DFT results

## WSnTe2Se2 [P-1, #2]
LAK results
remark: doubtful: it includes the strain energy of another functional's geometry
mixing energy relative to WSnTe4 and WSnSe4 in the Imma structure: 8.866 meV per atom